DFT results

Formula & Symmetry & Functional & Computed minimum direct energy gap [eV] & Bandgap calculated with spin–orbit coupling (SOC) [eV] \\
\hline
KSrBAs$_2$O$_8$ & Cc, monoclinic & HSE06 & 6.03 & 6.03 \\